First-principles data

crystal, symmetry, case, theory, remark, quadrupolar coupling constant χ of oxygen-17 [MHz], spin-up minus spin-down electron count in the atom's Voronoi cell [electrons]
α-quartz silica, -, "Ga_Si-N_O complex, charge 0, spin 1, about C1 symmetry, nucleus: O with 1 Si at 1.59 Å and 1 Ga at 1.77 Å, 2.8 Å from the atom with the most spin", r²SCAN on HSE06 geometries, -, -4.53, 0.058
monoclinic hafnium oxide, P2₁/c, "Liᵢ, charge 0, spin 1/2, about C1 symmetry, nucleus: O with 4 Hf at 2.12 to 2.28 Å, 2.13 Å from the atom with the most spin", r²SCAN on HSE06 geometries, this charge is never the stable one, -0.57, 0.085